Computed values

crystal & symmetry & method & remark & result \\
\hline
Cd2ZnBeSeTe3 & Amm2, #38 & r2SCAN & - & harmonic mean of the directional hole effective masses 0.255 m0; maximum zone-centre vibrational frequency of the computational cell 433.7 cm-1; ΔH_mix relative to BeZn3SeTe3 (Amm2) and BeCd3SeTe3 (Amm2) 10.35 meV per atom \\
Ba2SbAsO7 & Imma, #74 & PBEsol & - & harmonic mean of the directional hole effective masses 1.369 m0; Hill shear modulus 77.39 GPa; Young's modulus E in the Hill approximation 195.2 GPa; maximum zone-centre vibrational frequency of the computational cell 729.4 cm-1; VRH Poisson's ratio 0.261; longitudinal sound velocity v_l (polycrystalline) 6.127 km/s \\
SrIn2S2Se2 & Cccm & PBEsol & - & harmonic mean of the directional hole effective masses 0.779 m0; Hill shear modulus 19.64 GPa; Young's modulus E in the Hill approximation 49.46 GPa; VRH Poisson's ratio 0.259; longitudinal sound velocity v_l (polycrystalline) 3.559 km/s \\
CuNa2PS4 & I-4, #82 & SCAN+rVV10 & doubtful & harmonic mean of the directional hole effective masses 6.686 m0 \\
AlIn4CuSe8 & P-42m, #111 & TASK & doubtful & harmonic mean of the directional hole effective masses 2.113 m0 \\
Ga6PAs4Sb & Pmm2, #25 & r2SCAN & - & harmonic mean of the directional hole effective masses 0.126 m0; Hill shear modulus 45.32 GPa; Young's modulus E in the Hill approximation 112.0 GPa; VRH Poisson's ratio 0.236; empirical-model Hv 6.843 GPa \\
Zn2KRbP2 & P-3m1, #164 & vdW-DF3-opt2 & - & harmonic mean of the directional hole effective masses 0.171 m0 \\
Ga4TeSe2S & Pm, #6 & EV93 & - & harmonic mean of the directional hole effective masses 0.402 m0 \\
TaAlSr2O6 & I4/m, #87 & LDA+U & doubtful & harmonic mean of the directional hole effective masses 1.147 m0 \\
Zn3MnSe4 & P-42m, #111 & r2SCAN & - & harmonic mean of the directional hole effective masses 0.472 m0; maximum zone-centre vibrational frequency of the computational cell 248.2 cm-1; maximum site-projected spin moment 4.407 Bohr magnetons \\
H2As2ZrO6 & P-3m1, #164 & rVV10 & - & harmonic mean of the directional hole effective masses 1.997 m0 \\
TaCs2OBr5 & I4mm, #107 & PBEsol & - & harmonic mean of the directional hole effective masses 1.120 m0; maximum zone-centre vibrational frequency of the computational cell 913.7 cm-1 \\
InTlRb2Br4 & P2/m, #10 & r²SCAN+rVV10+SOC & doubtful & harmonic mean of the directional hole effective masses 2.172 m0 \\
AlIn2Y2N5 & R-3m, #166 & MGGAC & - & harmonic mean of the directional hole effective masses 0.657 m0 \\
ZnCd2Mg3Te6 & P3m1, #156 & r²SCAN+D3(BJ)-ATM & - & harmonic mean of the directional hole effective masses 0.397 m0 \\
LaYCu2O4 & P-3m1 & PBEsol & doubtful & harmonic mean of the directional hole effective masses 2.389 m0 \\